Calculated properties

GGA-PBE gives trigonal ordered Mg0.875Zn0.125S (P3m1) a mixing energy relative to ZnS and MgS in the P63mc structure of 4.743 meV/atom.
PET-OMat-S (machine-learned potential) gives trigonal Mg5S6Zn (P31m) a mixing energy relative to ZnS and MgS in the P63mc structure of 5.629 meV/atom.
PET-OMat-S (machine-learned potential) predicts that monoclinic ordered Mg0.5Zn0.5S (Cm) has a mixing energy relative to ZnS and MgS in the P63mc structure of 9.162 meV/atom.